HSE run on cubic Rh2NiSn [Fm-3m], (110) slab, 8.6 Å thick film finished: calculated VBM–CBM gap = 0.00 eV
mBEEF run on Zr4PtSi [P4/mcc], (101) surface, 8.3 Å film finished: DOS within ~0.2 eV of EF = 0.978 states/eV per atom
GGA-PBEsol run on rhombohedral Ag3Cu [R-3m] finished: Debye temperature (elastic) = 255.6 K
r2SCAN+SOC run on orthorhombic Ta4Mo3Ir [Pmmm], point defect Hf(Ta) (next to 4 Ir and 4 Mo), doped with 12.5% hafnium (remark: doubtful: the average over energy may be far from the value at the Fermi level itself, and can even change the other way) finished: DOS within ~0.4 eV of EF = 0.546 states/eV per atom
HSE run on NbAs2 [C2/m], Zr substituting for Nb, 1 in 16 finished: calculated energy gap between occupied and unoccupied states = 0.000 eV
HSE run on trigonal YSc3In2N6 [P3m1], point defect Y(In)× (site 1 of 2), simulation box of 48 atoms finished: calculated largest gap near EF = 1.573 eV, calculated energy gap between occupied and unoccupied states = 1.573 eV
optB88-vdW run on orthorhombic SrCu2GeSe4 [Ama2], point defect Ga(Ge), site fraction 1/4 (remark: doubtful: it includes the strain energy of another functional's geometry) finished: substitution energy E_sub = -0.68 eV
HSE run on hexagonal W2N3, point defect C(N) (3-fold site), site fraction 1/24 finished: DOS within ~0.4 eV of EF = 0.265 states/eV per atom